Simulation summary

* InGaPSb [R3m], (11-20) surface plane, 4.2 Å thin film: DFT-PBEsol ionization potential 5.22 eV
* In3TeSeS [Cm], two-dimensional structure, 2 ML: DFT (LDA) ionization potential 5.60 eV
* Bi2SSeTe [R3m], two-dimensional structure, 1-layer: HSE06@PBE (remark: doubtful) ionization potential 6.30 eV
* Sb4Se3Te3 [Pm], two-dimensional structure, 2 ML: HSE06@PBE (remark: doubtful) ionization potential 4.58 eV
* YNbO4 [P2/c], (001) surface plane, 10.5 Å thin film: rVV10 ionization potential 7.34 eV
* brookite TiO2 [Pbca], (010) surface, 13.9 Å film: HSEsol ionization potential 8.86 eV [lab value: TiO2 (phase not stated): ionisation energy 7.3 eV]
* TiSn3S7Se, neutral Se-on-S antisite (site 3 of 5) in a sheet, 36-atom cell: SCAN ionization potential 6.75 eV
* MoSSe [P63mc], two-dimensional structure, 1-layer: PBE+D3(BJ) (remark: doubtful) ionization potential 5.24 eV